First-principles data

Q: What does rigid-ion Morse (force field) give for Ba3Ti2ZrO9 in Cmmm (-0.8% biaxial strain in the (001) plane)?
A: The volume is 13.3 Å³/atom.

Task: estimate the DFT (LDA) result for TaNb₂CN₂ in C2, monoclinic ((100) in-plane biaxial strain of +3.6%).
Answer: volume 11.2 Å³/atom